Calculated properties

Task: estimate the HSE06 result for AlWO4F (C2/c).
Answer: calculated band gap 5.92 eV

Q: What does GW (G0W0@r2SCAN) give for AlSi3C3N (#156)?
A: The calculated band gap is 3.44 eV.

Task: estimate the r2SCANh result for MgTcSi62 (#160).
Answer: calculated band gap 0.65 eV

Q: What does HSEsol give for SrSc2Se4 (#10) (spin-unpolarized)?
A: The calculated band gap is 1.48 eV.